Ba₂SrTi₃O₉ in Pmm2, -1% uniaxial strain along [010] by rigid-ion Morse (force field) (remark: doubtful; without LO-TO splitting) -> highest zone-center phonon frequency 706 cm⁻¹
WMo₃S₅Se₃ in Pm, +4.5% shear strain between [010] and [001] by PBE+D3(BJ) (remark: without LO-TO splitting) -> highest zone-center phonon frequency 448 cm⁻¹
ordered KBr₀.₅I₀.₅ in P4/mmm, +6.75% shear strain between [100] and [001] by GGA-PBE (remark: without LO-TO splitting) -> highest zone-center phonon frequency 133 cm⁻¹
In₂GaAsSb₂ in P3m1, at 1.5 GPa by RPBE (remark: without LO-TO splitting) -> highest zone-center phonon frequency 204 cm⁻¹
tetragonal PbTiO₃ in P4mm by GGA-PBEsol (remark: without LO-TO splitting) -> highest zone-center phonon frequency 660 cm⁻¹ [measured: highest zone-centre phonon 794 cm⁻¹ (tetragonal, single crystal, A1(LO3) mode, Raman)]
HfSiSe in P4/nmm, +2% biaxial strain in the (001) plane by PBE+D3(BJ)-ATM+SOC (remark: without LO-TO splitting) -> highest zone-center phonon frequency 335 cm⁻¹
NbNCl in Pmn2₁ by SevenNet-0 (machine-learned potential) (remark: without LO-TO splitting) -> highest zone-center phonon frequency 556 cm⁻¹
PbCl₂ in P4₂/mnm by GGA-PBE (remark: without LO-TO splitting) -> highest zone-center phonon frequency 225 cm⁻¹